| formula | symmetry | system | theory | remark | relative energy per 10-atom cell (above its spin state with moments of up to 2.07 μB that sum to 20.28 μB) [eV] |
|---|---|---|---|---|---|
| hexagonal Co | P63/mmc, no. 194 | free-standing 0.58 nm diameter [0001] nanowire, 10-atom repeat unit, competing spin configuration, largest atomic moment 2.08 μB, sum of moments 20.2 μB | r2SCAN on rescaled PBEsol geometries | a lower magnetic state may have been missed | 0.020 |